Simulation summary

compound  system  functional  remark  passivation reaction energy (negative if exothermic) exchanging atoms with α-rhombohedral B and Ge (Fermi level at mid-gap of Ge) [eV]
B-for-Ge substitution at the (Ge2O)≡Ge• dangling-bond site near HfO<sub>2</sub> on Ge(001)  0.3 Å into the Ge from interface 2, the lower (001) face of Ge against HfO2  HSE06  one site in one model; not checked against measurements  0.15